Task: estimate the r²SCAN result for a Ga atom (bonded to 5 O; to 4 O without the defect; 2.44 Å from the defect) at interstitial H (charge +1; as a hydroxyl; nearest metals Ga at 2.4 Å, In at 2.7 Å, Ga at 2.8 Å, Zn at 2.9 Å and In at 3.5 Å) in amorphous InGaZnO4 of low density (5.53 g/cm³) (remark: not checked against measurements; a learned potential made the glass; without the cell's charged background, about 0.2 eV higher per unit of positive charge; with the core hole its sign may differ).
Answer: initial-state Ga 1s binding-energy shift (relative to its element's mean in the defect-free film) 0.34 eV and initial-state Ga 1s binding-energy shift (relative to the same atom without the defect) 0.50 eV